Calculated properties

At the harmonic transition-state theory on RPBE//rev-vdW-DF2 level, the surface reaction CH$_{3}$OH_ads → CH$_{2}$OH_ads + H_ads on Ru(0001) with 2.9 × 10¹⁴ cm⁻² of preadsorbed PF$_{3}$ (periodic surface cell of 1.02 square nanometres) shows a 200 °C forward rate constant, log10(k/s⁻¹) of 3.4, a 300 °C forward rate constant, log10(k/s⁻¹) of 4.9, a 400 °C forward rate constant, log10(k/s⁻¹) of 6.0 and a log10 of the reverse reaction rate per site in s⁻¹ at unit coverages and 300 °C of 6.9.
At the harmonic transition-state theory on optB88-vdW//rev-vdW-DF2 level, RhF$_{6}$* + Al* → RhF$_{5}$* + AlF* over Rh(111) at an Al precoverage of 11.9 per nm² (periodic surface cell of 1.01 square nanometres) (remark: the same calculation in rev-vdW-DF2 missed its lab check on clean surfaces' barriers; it may split as it lands; the surface itself rearranges; the layer rearranges into a higher form than its reference, and a lower one may exist; the search may have missed a lower arrangement of the layer; the saddle is mainly another motion than the bond's breaking; may be too fast, as any rise to the separated fragments isn't counted; further bonds break past the saddle) shows a log10 of the forward rate constant in s⁻¹ at 200 °C, per site at unit coverages of 9.1, a log10 of the forward rate constant in s⁻¹ at 300 °C, per site at unit coverages of 9.7 and a log10 of the forward rate constant in s⁻¹ at 400 °C, per site at unit coverages of 10.1.
At the harmonic transition-state theory on optB88-vdW//rev-vdW-DF2 level, the reaction Mo(PhEt)2* → Mo(PhEt)* + PhEt* on Mo(110) precovered with 9.1 NH per nm² (1.75 nm² cell, PhEt: ethylbenzene) (remark: the same calculation in rev-vdW-DF2 missed its lab check on clean surfaces' barriers; the program warned about an electronic state; the layer has a lower arrangement that the search missed; the path may rise further; only an estimate, as no saddle converged; may be too fast, as any rise to the separated fragments isn't counted) shows a 200 °C forward rate constant, log10(k/s⁻¹) of -4.3, a 300 °C forward rate constant, log10(k/s⁻¹) of -1.3 and a 400 °C forward rate constant, log10(k/s⁻¹) of 0.8.
At the harmonic transition-state theory on RPBE//rev-vdW-DF2 level, the reaction Ir(hfac)(CO)2* → Ir(CO)2* + hfac* on Ir(111) precovered with 6.2 CH3 per nm² (1.61 nm² cell, hfac: hexafluoroacetylacetonate) (remark: the barrier may be too high, as the path starts above the reactants' lowest state; may be too fast, as any rise to the separated fragments isn't counted; the reactant is unbound in this method, so this means little) shows a 200 °C forward rate constant, log10(k/s⁻¹) of -21.7, a 300 °C forward rate constant, log10(k/s⁻¹) of -15.7 and a 400 °C forward rate constant, log10(k/s⁻¹) of -11.4.